formula	symmetry	system	functional	remark	result	measured
CdO	#225	-	PBE	doubtful	density of states within about 0.2 eV of the Fermi level 0.045 states/eV per atom	-
Ta2GaC	-	(10-10) film, about 8 Å thick (on the ordered crystal's own axes)	PBEsol	-	density of states within about 0.2 eV of the Fermi level 0.588 states/eV per atom	-
Ir₂CeSi₂	#139	-	PBE	doubtful	density of states within about 0.2 eV of the Fermi level 1.159 states/eV per atom	-
bcc Fe	Im-3m	-	revPBE	-	density of states within about 0.2 eV of the Fermi level 0.923 states/eV per atom; mean Fermi velocity 4.152 10⁵ m/s; spin polarisation near the Fermi level 47.53 %; largest spin moment on one atom 2.191 μB	ordered moment = 2.2 μB (for Fe, polarized neutron diffraction)
Cu₂AgCo₂(001)	#12	4.3-Å-thick slab	RPBE	-	density of states within about 0.2 eV of the Fermi level 0.853 states/eV per atom; spin polarisation near the Fermi level -63.17 %; largest spin moment on one atom 1.879 μB	-
Co(111)	#225	12.2-Å-thick slab	PW91	-	density of states within about 0.2 eV of the Fermi level 0.970 states/eV per atom; spin polarisation near the Fermi level -68.70 %; largest spin moment on one atom 1.771 μB	-
Pd₂LaSb₂(100)	#129	9.4-Å-thick slab	r²SCAN+rVV10	-	density of states within about 0.2 eV of the Fermi level 0.514 states/eV per atom	-
BiGaInI	#186	-	PBE+D3	doubtful	density of states within about 0.2 eV of the Fermi level 0.093 states/eV per atom	-
NaCl-type HfC(110)	-	6.5-Å-thick slab	PBE	-	density of states within about 0.2 eV of the Fermi level 0.261 states/eV per atom	-
MoTiPdS₆	#8	2D sheet, 1-layer	PBE+D3(BJ)	-	density of states within about 0.2 eV of the Fermi level 0.229 states/eV per atom	-
Pd₃Ir(101̄0)	#164	4.7-Å-thick slab	PBEsol	-	density of states within about 0.2 eV of the Fermi level 1.370 states/eV per atom	-
Bi₂Ni(001)	#12	10.9-Å-thick slab	LDA	-	density of states within about 0.2 eV of the Fermi level 0.532 states/eV per atom	-
hcp Y(112̄0)	-	5.4-Å-thick slab	r²SCAN	-	density of states within about 0.2 eV of the Fermi level 1.905 states/eV per atom	-
Al₃CuAg(112̄0)	#156	8.4-Å-thick slab	LDA	-	density of states within about 0.2 eV of the Fermi level 0.325 states/eV per atom	-
TiZr₂N₃(101̄0)	#164	8.2-Å-thick slab	PBE	-	density of states within about 0.2 eV of the Fermi level 0.535 states/eV per atom	-
CoRh(112̄0)	#187	5.2-Å-thick slab	PBEsol	doubtful	density of states within about 0.2 eV of the Fermi level 1.305 states/eV per atom; spin polarisation near the Fermi level -51.76 %	-
Al₂NiCo	#123	-	WC	-	density of states within about 0.2 eV of the Fermi level 0.563 states/eV per atom; mean Fermi velocity 3.571 10⁵ m/s	-
InBi	P4/nmm	-	PBE+D4	doubtful	density of states within about 0.2 eV of the Fermi level 0.277 states/eV per atom	-
IrMn₃	#194	-	PBE	-	density of states within about 0.2 eV of the Fermi level 1.071 states/eV per atom	-
NbGe₂(001)	#139	8.5-Å-thick slab	r²SCAN	-	density of states within about 0.2 eV of the Fermi level 0.356 states/eV per atom	-
Ag₂Li(0001)	#164	6.8-Å-thick slab	PBEsol	-	density of states within about 0.2 eV of the Fermi level 0.319 states/eV per atom	-
Sn₈CuAu(010)	#21	5.9-Å-thick slab	PBE	doubtful	density of states within about 0.2 eV of the Fermi level 0.419 states/eV per atom	-
ThCr2Si2-type Rh₂BaAs₂(101)	-	11.5-Å-thick slab	r²SCAN	-	density of states within about 0.2 eV of the Fermi level 0.459 states/eV per atom	-
WC-type NbN	-	-	BLYP	-	density of states within about 0.2 eV of the Fermi level 0.122 states/eV per atom	-
ordered W₀.₅Mo₀.₅Si₂(100)	#12	3.9-Å-thick slab	PBE	-	density of states within about 0.2 eV of the Fermi level 1.082 states/eV per atom	-
CoLiAs(100)	#129	9.4-Å-thick slab	PBE	-	density of states within about 0.2 eV of the Fermi level 0.672 states/eV per atom	-
ScTe₂Sb₃Se	#160	-	PBEsol	doubtful	density of states within about 0.2 eV of the Fermi level 0.188 states/eV per atom	-
rock-salt ZrN(001)	-	4.6-Å-thick slab	PBEsol	-	density of states within about 0.2 eV of the Fermi level 0.452 states/eV per atom	-
InCd	#129	-	PW91	-	density of states within about 0.2 eV of the Fermi level 0.439 states/eV per atom	-
hcp Ru(0001)	-	10.6-Å-thick slab	LDA (VWN)+SOC	-	density of states within about 0.2 eV of the Fermi level 1.136 states/eV per atom	-
MoGeSi(100)	#62	12.4-Å-thick slab	PBE	-	density of states within about 0.2 eV of the Fermi level 0.428 states/eV per atom	-
HfNiGe2	Pmn21	-	r²SCAN	-	density of states within about 0.2 eV of the Fermi level 0.361 states/eV per atom	-